Computed values

formula	symmetry	functional	result	measured
Al$_4$As$_4$Ga$_2$PSb	C222	PBE	estimated Vickers hardness (empirical correlation) 5.852 GPa; longitudinal sound speed in the polycrystalline material 5.365 km/s; aggregate shear-wave velocity V$_S$ 3.109 km/s; Debye temperature derived from elastic moduli 355.4 K	-
GeSi$_{10}$Sn	Cm	PBE	estimated Vickers hardness (empirical correlation) 8.490 GPa; longitudinal sound speed in the polycrystalline material 7.179 km/s; aggregate shear-wave velocity V$_S$ 4.326 km/s; Debye temperature derived from elastic moduli 510.2 K	-
GaIn$_2$P$_3$	Cmc2$_1$	PBE	estimated Vickers hardness (empirical correlation) 5.468 GPa; longitudinal sound speed in the polycrystalline material 5.036 km/s; aggregate shear-wave velocity V$_S$ 2.853 km/s; Debye temperature derived from elastic moduli 325.6 K	-
Al$_4$AsP$_3$	P$\bar{4}$3m	r2SCAN	estimated Vickers hardness (empirical correlation) 7.603 GPa; longitudinal sound speed in the polycrystalline material 7.535 km/s; aggregate shear-wave velocity V$_S$ 4.303 km/s; Debye temperature derived from elastic moduli 515.6 K	-
As$_3$In$_4$Sb	P$\bar{4}$3m	PET-MAD-S 1.6 (machine-learned potential)	estimated Vickers hardness (empirical correlation) 3.378 GPa; longitudinal sound speed in the polycrystalline material 3.819 km/s; aggregate shear-wave velocity V$_S$ 2.002 km/s; Debye temperature derived from elastic moduli 214.6 K	-
Ge$_3$N$_4$	I$\bar{4}$3d	MACE-MPA-0 (machine-learned potential)	estimated Vickers hardness (empirical correlation) 13.60 GPa; longitudinal sound speed in the polycrystalline material 7.381 km/s; aggregate shear-wave velocity V$_S$ 4.042 km/s; Debye temperature derived from elastic moduli 589.6 K	Ge3N4 (γ, spinel, Fd-3m): Vickers hardness 28 GPa
Sn3N4	I-43d	PBEsol	estimated Vickers hardness (empirical correlation) 6.054 GPa	Sn3N4 (γ, spinel, Fd-3m): Vickers hardness 11 GPa
Al$_2$Ga$_4$NP$_5$	C2	PBEsol	estimated Vickers hardness (empirical correlation) 8.307 GPa; longitudinal sound speed in the polycrystalline material 6.683 km/s; aggregate shear-wave velocity V$_S$ 3.808 km/s; Debye temperature derived from elastic moduli 478.1 K	-